Crystal & Space group & Case & Theory & Result \\
\hline
TaVSi$_{2}$As$_{2}$ & No. 99 & - & LDA & density of electronic states g(E) within roughly 0.2 eV on either side of the Fermi level 0.250 states/eV per atom \\
L12 Fe3Ga & Pm-3m & +1.5% uniaxial strain along [111], other dimensions held & PBEsol+DMFT & maximum long-time d-shell magnetic moment in the paramagnetic phase 1.692 Bohr magnetons; maximum instantaneous local moment of a d shell 2.279 Bohr magnetons \\